compound, symmetry, case, method, theoretical VBM–CBM gap [eV]
In2Ga3P4As, Imm2, "(100) surface, 4.0 Å film", DFT-PBEsol, 1.3
Sc2RuSn, -, "thin film exposing the (110) face, around 9 Å in thickness, indices relative to the ordered structure's axes, outermost Ru exchanged for Ni", hybrid DFT (HSE06), 0.0